Calculated properties

- LaPt in R3̄, spin-unpolarized: r2SCAN enthalpy of formation -1.2 eV atom⁻¹; vs measured: LaPt (Cmcm): formation enthalpy = -199 kJ/mol (298 K, high temperature calorimetry)
- BrCTa in Pmmn: r2SCAN+rVV10 enthalpy of formation -0.6 eV atom⁻¹